First-principles data

* Ni2AlO4 (Fd-3m, No. 227): GGA-PBEsol calculated bandgap energy 0.00 eV
* LuNbO4 (P21): SevenNet-l3i5 (machine-learned potential) mean atomic volume 12.0 A^3/atom
* W2MoSi6 (C222, No. 21): optB88-vdW enthalpy of formation -0.11 eV atom⁻¹
* LiCr2F7 (C2/c, No. 15): PBE+U enthalpy of formation -3.08 eV atom⁻¹